{"formula": "the reaction Ti(N(CH3)2)2Cl2* → Ti(CH3NCH2)(N(CH3)2)Cl2* + H* on Al-terminated γ-TiAl(110) precovered with 17.5 Al per nm²", "case": "1.37 nm² cell", "xc": "r2SCAN+rVV10//rev-vdW-DF2", "remark": "the same calculation in rev-vdW-DF2 missed its lab check on clean surfaces' barriers; the barrier may be too high, as the path starts above the reactants' lowest state; the barrier may be too low, as DFT didn't follow the whole path; the slab's lower magnetic state isn't used", "apparent activation energy relative to the gas-phase reactant [eV]": -1.00, "change in transition-state energy from the clean surface, with both energies relative to the gas [eV]": 0.10}
{"formula": "defect complex of an oxygen vacancy and an added hydrogen atom near the a-ZrO2/a-Al2O3 heterointerface", "case": "at a depth of 0.1 Å in amorphous Al2O3 from interface 1", "xc": "HSE", "remark": "one site in one model; includes a wider rearrangement of the stack; a lower structure may be missing; the passivant doesn't stay bonded at the defect; its depth differs with its charge; not checked against measurements", "passivation reaction energy referenced to H2 molecules, with the Fermi level at mid-gap of amorphous ZrO2 (negative = exothermic) [eV]": -0.83}
{"formula": "amorphous InGaZnO_x (In/Ga/Zn molar ratio 5/1/6)", "case": "6 Ga atoms, pristine, quenched model 7", "xc": "r²SCAN", "remark": "not checked against measurements; a learned potential made the glass", "initial-state ΔBE(Ga 1s), avg. of the 6 atoms bonded to 4 O vs. avg. of all Ga [eV]": 0.00}
{"formula": "clean AlN(10-10) surface", "case": "F atom (bonded to B) of intact adsorbed BF3, areal coverage of 1.08 per square nanometer", "xc": "r2SCAN ΔSCF on r2SCAN+rVV10 geometries", "remark": "its lab check passed, but had no case like this; at best metastable, as a reacted form is lower; a bond of the surface opens", "F 1s core-level binding energy (CLBE, from the surface's pre-adsorption vacuum level, aligned to one measured peak) [eV]": 691.05}
{"formula": "hydroxylated (111) surface of bixbyite-type Y2O3 with a bridging OH coverage of 3.1 nm⁻²", "case": "surface Y atom (bonded to 5 O, and to Cl of the adsorbate; 1.2 Å below the adsorbate-free surface's top heavy atom) beside reacted HfCl4 (split into Cl3Hf (on O and Y) and Cl (on Y)), areal coverage of 0.52 per square nanometer", "xc": "r2SCAN ΔSCF on r2SCAN+rVV10 geometries", "remark": "its lab check passed, but had no case like this; its calibration, in a metal, may not carry over; other products may be lower; less sure for a transition metal in a compound", "Y 3d5/2 core-level binding energy (CLBE, from the surface's pre-adsorption vacuum level, aligned to one measured peak) [eV]": 160.06}
{"formula": "aluminum antimonide", "sg": "F-43m, #216", "case": "substitutional Bi impurity at the Al site", "xc": "DD-RSH-CAM", "remark": "spin-orbit coupling matters here, and is left out; a charge may not be stable", "(2+/+) defect level above the top of the valence band [eV]": 0.24, "(2+/+) defect level below the bottom of the conduction band [eV]": 1.55}
{"formula": "0.25 ML O(fcc)/Ir(111)-(2×2)", "case": "F atom (bonded to S; F-S 1.65 Å; one of 2 alike) of intact adsorbed SF4, areal coverage of 0.98 per square nanometer", "xc": "r2SCAN ΔSCF on r2SCAN+rVV10 geometries", "remark": "not checked against measurements; at best metastable, as a reacted form is lower", "ΔEB(F 1s) + Φ(adsorbate-free surface), relative to gaseous SF4 F bonded to S at 1.66 Å [eV]": -2.27, "initial-state part of the F 1s shift (relative to F bonded to S in gaseous SF4, F-S 1.66 Å, after adding the adsorbate-free surface's work function) [eV]": 0.56, "final-state (screening) part of the F 1s shift (relative to F bonded to S in gaseous SF4, F-S 1.66 Å, after adding the adsorbate-free surface's work function) [eV]": -2.83}
{"formula": "In at the Mo(110)/β-Si3N4(0001) coincidence interface", "case": "solute coverage 1 atom per 1.05 nm², 15:2 coincidence cell, 19.5° rotation, Si3N4 strained 3.6% and 1.5%", "xc": "RPBE", "remark": "not checked against measurements; an idealized interface, with no sites tried inside the Si3N4", "E_seg at the most favorable segregation site, relative to a substitutional site in bulk Mo (negative if bound) [eV]": -1.12}
{"formula": "decomposition of adsorbed C6H6 to an adsorbed CCHCHCHCHCH ring and an adsorbed hydrogen atom on Rh(100)", "xc": "rev-vdW-DF2", "TS C···H distance (bond cleavage) [angstrom]": 1.70, "imaginary frequency of the transition state (magnitude, rigid slab) [cm^-1]": 777, "net adsorbate charge at the transition state from Bader analysis [e]": -0.23, "ZPE correction to Ea,fwd [eV]": -0.19}
{"formula": "reaction Sc(MeCp)2* → Sc(MeCp)* + (MeCp)* on Sc/Si-terminated ScSi(010) (axes c < a < b)", "xc": "rev-vdW-DF2", "remark": "this method missed its lab check; a much lower path may exist; DFT didn't follow the whole path", "ETS − EIS, with the adsorbed reactant as initial state [eV]": 1.44}
{"formula": "Si substituting for Hf at the (101) twin boundary in monoclinic HfO2", "case": "charge 0, one solute atom per 0.82 nm²", "xc": "HSE", "remark": "not checked against measurements", "impurity segregation energy at the most favourable site with respect to a substitutional lattice site in bulk HfO2 (negative = exothermic) [eV]": -1.16}
{"formula": "gas-phase dissociative ionization e⁻ + BMe2(tBu) → BMe2⁺ + tBu + 2 e⁻", "xc": "B2GP-PLYP-D3(BJ)//ωB97X-D3(BJ)", "remark": "not checked against measurements", "thermodynamic energy threshold E_thr at 0 K [eV]": 9.88}
{"formula": "reaction 5 TiCpCl3(g) + 7 SiH3N(CH3)2(g) → Ti5Si3(s) + 4 cyclo[CH(SiH3)CHCHCHCH](g) + CpH(g) + 7 CH3NCH2(g) + 15 HCl(g)", "xc": "ωB97M-V with measured sublimation enthalpies and rev-vdW-DF2's formation energy of the solid", "remark": "this method missed its lab check", "heat of reaction at 298 K (ΔH) [eV]": 22.84}
{"formula": "N2 adsorbed on Al/Cu-terminated η2-CuAl(001) (axes b < c < a)", "xc": "r2SCAN+rVV10//rev-vdW-DF2", "remark": "the same calculation in rev-vdW-DF2 missed its lab check on binding energies", "harmonic ΔG_ads at 200 °C, 10 Pa [eV]": 0.81, "harmonic ΔG_ads at 300 °C, 10 Pa [eV]": 1.02, "harmonic ΔG_ads at 400 °C, 10 Pa [eV]": 1.22}
{"formula": "single interstitial Fe atom in a-HfO2", "case": "in charge state +2, EF = (E_VBM + E_CBM)/2, averaged over the most favourable site per cell", "xc": "HSE06 on r2SCAN geometries", "remark": "not checked against measurements; a learned potential made the glass; the glass settled further in some cells", "dissolution energy with respect to a free Fe atom [eV]": -4.03}
{"formula": "In2O3 in the amorphous state", "case": "O atom (bonded to 4 In at 2.05 to 2.28 Å), pristine, quenched model 5", "xc": "r²SCAN", "remark": "such values missed their lab check; a learned potential made the glass", "C_Q(¹⁷O) [MHz]": 2.62, "ηQ": 0.64}
{"formula": "m-ZrO2", "case": "niobium–scandium complex (NbZr–ScZr), charge +1, spin 1/2, about C1 symmetry, nucleus: O with 2 Zr at 2.05 Å and 1 Sc at 2.14 Å, 2.7 Å from the atom with the most spin", "xc": "HSE", "remark": "a lower, rearranged state exists", "¹⁷O hyperfine coupling (Axx + Ayy + Azz)/3 [MHz]": -6.95, "anisotropic ¹⁷O hyperfine coupling constant b (A∥ = a + 2b) [MHz]": -7.65, "electric quadrupole interaction constant eQV_zz/h of O-17 [MHz]": 0.90, "quadrupolar asymmetry parameter ηQ": 0.49, "site spin magnetisation (Voronoi-cell integration) [electrons]": 0.043, "spin-up minus spin-down s occupation in the atom's PAW sphere [electrons]": 0.001}
{"formula": "indium gallium oxide (amorphous, 1 In per 2 Ga)", "case": "Ga atom (bonded to 5 O; 3.33 Å from the defect) at interstitial H (charge -1; as H on metal; nearest metals Ga at 1.5 Å, Ga at 2.5 Å, Ga at 3.0 Å, Ga at 3.1 Å and Ga at 3.3 Å)", "xc": "LAK on r2SCAN geometries", "remark": "such values missed their lab check; a learned potential made the glass; usually not the lowest form at this charge", "⁷¹Ga QCC (C_Q) [MHz]": -19.6}
{"formula": "Y2Si2O7 in the amorphous state", "case": "reaction Y-O + NH3 → Y-NH2 + H-O of one molecule with one Y-O bond, one reaction site selected for a low transition state, bond length 2.39 Å, 8 O on the attacked Y, 1 Si and 2 Y on the leaving O, angles to that bond at O of 92° and 112°", "xc": "r2SCAN+rVV10", "remark": "this method missed its lab check on reaction energies; a learned potential made the glass; other bonds change too; the search is unsure in glasses with a metal", "ΔEr with respect to the isolated gas molecule and the empty glass host (exothermic if < 0) [eV]": 0.03}
{"formula": "defect complex of an oxygen vacancy and an added hydrogen atom near the a-HfO2/a-Al2O3 heterointerface", "case": "at a depth of 0.9 Å in amorphous HfO2 from interface 1", "xc": "r²SCAN", "remark": "one site in one model; a metastable level in HSE06; the glass itself may hold the carrier; the passivant doesn't stay bonded at the defect; includes a wider rearrangement of the stack; the same calculation in HSE06 missed its lab check", "Et − Ev (+3/+2), a-HfO2 [eV]": 4.18, "Et − Ev (+2/+1), a-HfO2 [eV]": 0.52}
{"formula": "bilayer of HfSSe (S-Hf-Se from the bottom) in AbC CbA stacking", "case": "stacking listed bottom to top, anions in uppercase", "xc": "HSE06-D3(BJ) on r2SCAN+rVV10 geometries", "remark": "not checked against measurements; sensitive to the layer spacing, which this method didn't relax", "energy referenced to the AbC AcB stacking order [meV per unit cell]": 102.72}
{"formula": "amorphous InGaZnO4 with 6.9 OH per nm²", "case": "reaction O-In(acac)2* + H2O → O-In(OH)(acac)* + Hacac (co-reactant's ligand exchange; following O-H* + In(acac)3 → O-In(acac)2* + Hacac; the grafted In is bonded to two O of the surface), 1.16 nm² cell", "xc": "rev-vdW-DF2//r2SCAN+rVV10", "remark": "not checked against measurements; one patch of a glass that a learned potential made", "reaction energy for the lowest-energy site found, between separated reactants and separated products [eV]": 0.30}
{"formula": "amorphous InGaZnO_x (In/Ga/Zn molar ratio 2/1/3)", "case": "O atom (neighbours Zn at 1.88 Å (which has 3 O), In at 2.07 Å (5 O), In at 2.15 Å (5 O), Zn at 2.22 Å (5 O)), pristine structure from quench run 3, 1 eV line broadening, absolute energy scale set by the measured peak of ZnO", "xc": "r2SCAN with a full core hole", "remark": "such values missed their lab check; a learned potential made the glass", "E_onset (O K-edge, σ = 0.25 Mb) [eV]": 531.87, "center of gravity of the O K-edge absorption from 528 to 548 eV [eV]": 538.61, "X-ray absorption peak energy Ep (O K edge, 1st of 2 peaks) [eV]": 533.4, "hν at the 2nd of 2 O K-edge absorption maxima [eV]": 542.8}
{"formula": "Mg diffusion in bulk Cu", "xc": "r²SCAN", "remark": "this method missed its lab check", "Q (formation + migration) [eV]": 1.79}
{"formula": "(0001)-oriented β-Si3N4 with 6.0 NH2 and 6.0 NH surface species per nm²", "case": "band of the N-H stretch of NH bonded to two Si (one mode per cell) at the reacting site after the step N-H* + HfI4 → N-HfI3* + HI, simulation cell of 1.5 nm²", "xc": "rev-vdW-DF2", "remark": "the product may have lower forms", "⟨d⟩ of the stretching bonds [angstrom]": 1.023}
{"formula": "B-doped silica glass with B/Si = 4/15 (simulated as Si30B8O72)", "case": "one H2O molecule, at rest in the lowest-energy site of one cell, centered 2.54 Å from the nearest atom of the pristine glass, shortest contact H–O 2.02 Å", "xc": "r2SCAN+rVV10", "remark": "the glass is a bond-switching model", "Bader charge q_mol of the molecule [e]": 0.01, "maximum intramolecular bond length d_max [angstrom]": 0.972, "max. atomic displ. (host atoms) [angstrom]": 0.10, "deformation energy of the glass [eV]": 0.10}
{"formula": "Ge vacancy near the interface of pseudomorphic Ge on Si(001)", "case": "Ge side of interface 1, 3.6 Å in, site bound to 4 Ge", "xc": "r²SCAN", "remark": "one site in one model; the same calculation in HSE06 missed its lab check", "ε(-1/-2) − E_VBM, Ge [eV]": 0.07}
{"formula": "amorphous InGaZnO_x (In/Ga/Zn molar ratio 5/1/3)", "case": "O atom (bonded to 1 In, 1 Ga and 2 Zn; 2.88 Å from the defect) at interstitial H (charge -1; as H on metal; nearest metals In at 1.8 Å, In at 2.0 Å, Zn at 2.5 Å, Zn at 2.7 Å and In at 2.9 Å)", "xc": "r²SCAN", "remark": "not checked against measurements; a learned potential made the glass; usually not the lowest form at this charge; without the cell's charged background, about 0.2 eV higher per unit of positive charge; with the core hole its sign may differ", "initial-state ΔBE(O 1s) vs. the O mean in the defect-free film [eV]": -0.06, "ΔEB(O 1s, initial state) with respect to the same site in the defect-free cell [eV]": -0.08}
{"formula": "Mo(C6H6)(CO)2 + CH4 → MoH(C6H6)(CH3)(CO)2 (gas phase, oxidative addition)", "xc": "ωB97X-D3(BJ)", "entropy of activation at 298 K with respect to the free reactants (singlet channel, 1 bar standard state) [J/(mol K)]": -133.7, "change in zero-point energy on going from the free reactants to the singlet transition state [kJ/mol]": -3.9}
{"formula": "GaN(0001) with θ(Cl) = 3/4 ML, 1 ML being one per top Ga", "case": "one impact of a neutral 5 eV H atom, incident along the surface normal, aim point 0.1 Å from the topmost Ga, trajectory 1.78 Å from one Cl (1.8 Å above the top) and 1.85 Å from another Cl (1.8 Å above the top), T = 0 K", "xc": "r2SCAN molecular dynamics", "remark": "not checked against measurements; one trajectory, not a mean", "H kinetic energy after reflection [eV]": 4.59, "retained energy fraction of reflected H [%]": 91.8, "H reflection angle (from the surface normal) [°]": 23, "angular deflection of the scattered hydrogen from its initial direction [°]": 157}
{"formula": "alpha-quartz SiO2", "sg": "P3_221", "case": "carbon–copper complex (C_O–Cu_i), total spin moment of 1 μB in the 0 charge state and 0 μB in the -1 charge state, with a metastable structure in the 0 charge state", "xc": "HISS", "remark": "one vibration describes it poorly; such barriers missed their lab check, and real ones can be far lower", "Eb (Marcus), electron capture, q = 0 [eV]": 1.02}
{"formula": "amorphous InGaZnO_x (In/Ga/Zn molar ratio 4/1/1)", "case": "O atom (bonded to 3 In; 2.88 Å from the defect) at interstitial H (charge -1; as H on metal; nearest metals In at 1.8 Å, In at 3.1 Å, In at 3.4 Å, In at 3.5 Å and In at 3.5 Å)", "xc": "LAK on r2SCAN geometries", "remark": "such values missed their lab check; a learned potential made the glass; usually not the lowest form at this charge", "C_Q(¹⁷O) [MHz]": 4.76}